r2SCAN meta-GGA run on GeSiTe2 [P63mc], (0001) surface finished: surface energy σ = 0.04 J/m^2
r2SCAN meta-GGA run on FeSi (iron monosilicide) [C2/m], (401) surface finished: surface energy σ = 1.83 J/m^2
r2SCAN meta-GGA run on LaMg8 (411) [I4/mmm] finished: surface energy σ = 0.80 J/m^2
r2SCAN meta-GGA run on LaYO3 [R-3], (02-21) surface finished: surface energy σ = 0.85 J/m^2
r2SCAN meta-GGA run on BeCa7F48Mg16 (110) [Cm] finished: surface energy σ = 0.73 J/m^2
r2SCAN meta-GGA run on cubic strontium molybdate(IV), (221) surface finished: surface energy σ = 1.48 J/m^2
r2SCAN meta-GGA run on ordered Ge0.125Si0.875C (10-10) [P3m1] finished: surface energy σ = 2.49 J/m^2
r2SCAN meta-GGA run on Ba7IKO16TeV4 (1-11) [P1] finished: surface energy σ = 0.47 J/m^2
r2SCAN meta-GGA run on Sc4Nb4F27 [P-1], (100) surface finished: surface energy σ = 0.60 J/m^2
r2SCAN meta-GGA run on KNaLa2V2O8 [P4mm], (101) surface finished: surface energy σ = 0.99 J/m^2
r²SCAN+rVV10 run on PtP4F12 [I-43m], (210) surface finished: surface energy σ = 0.12 J/m^2
r²SCAN+rVV10 run on As3Hf3K2P4Pd9 (100) [P21/m] finished: surface energy σ = 0.88 J/m^2
r2SCAN meta-GGA run on Mn2SnO6 [Pbcn], (310) surface finished: surface energy σ = 1.29 J/m^2
r2SCAN meta-GGA run on LiPSr (11-20) [P63/mmc] finished: surface energy σ = 0.78 J/m^2
r2SCAN meta-GGA run on Ba2Cd3O5 [Immm], (110) surface finished: surface energy σ = 0.78 J/m^2
r2SCAN meta-GGA run on ordered In0.2Al0.8N (10-1) [P21] finished: surface energy σ = 2.35 J/m^2
DFT (PBEsol) run on CrB-type tantalum monoboride (130) finished: surface energy σ = 3.85 J/m^2
r²SCAN+rVV10 run on Cs2GeCl4 [Pnma], (012) surface finished: surface energy σ = 0.25 J/m^2
r2SCAN meta-GGA run on IrNi (100) [Pnma] finished: surface energy σ = 2.30 J/m^2
r2SCAN meta-GGA run on Cu16Si7As2Se23 [P1], (001) surface finished: surface energy σ = 0.34 J/m^2
r²SCAN+rVV10 run on SnTe16Zn15 (211) [I-43m] (remark: perhaps lowered by a distortion) finished: surface energy σ = 0.49 J/m^2
r2SCAN meta-GGA run on HgScAlSiO6 [C2], (100) surface finished: surface energy σ = 0.89 J/m^2
r2SCAN meta-GGA run on Al6BrHNa8O26Si6 (1-10) [P1] (remark: may be polar) finished: surface energy σ = 1.19 J/m^2
r2SCAN meta-GGA run on GeRu2Ti (331) [Fm-3m] finished: surface energy σ = 2.74 J/m^2